{"compound": "PdRuIrNiSi8", "space_group": "P2/m, #10", "method": "DFT (LDA)", "remark": "doubtful: it includes the strain energy of another functional's geometry", "enthalpy of mixing ΔH_mix from the P2/m end members Ru2IrNiSi8 and Pd2IrNiSi8 [meV per atom]": -13.40}